{"formula": "reduced-density amorphous InGaZnO₄ (ρ = 5.24 g cm⁻³)", "case": "O atom (bonded to 1 In, 2 Ga and 1 Zn; to 1 In, 1 Ga and 2 Zn without the defect; 3.51 Å from the defect) at interstitial H (charge -1; as a hydroxyl; nearest metals In at 2.6 Å, Zn at 2.6 Å, Ga at 3.0 Å, Ga at 3.0 Å and Ga at 3.1 Å)", "xc": "HSE06 on r2SCAN geometries", "remark": "such values missed their lab check; a learned potential made the glass; metals trap two of the electrons, and in HSE06 such forms are almost never as stable as charge +1", "¹⁷O C_Q [MHz]": -2.51}